Computed values

An O atom (bonded to 3 In and 1 Zn; 2.94 Å from the defect) at interstitial H (charge +1; as a hydroxyl; nearest metals Ga at 2.3 Å, Zn at 2.5 Å, Zn at 2.5 Å, In at 2.6 Å and Zn at 2.7 Å) in amorphous InGaZnO4 was studied in r2SCAN (remark: such values missed their lab check; a learned potential made the glass), where its ¹⁷O quadrupolar coupling constant C_Q equals 3.30 MHz and its asymmetry ηQ of the quadrupole coupling tensor equals 0.26.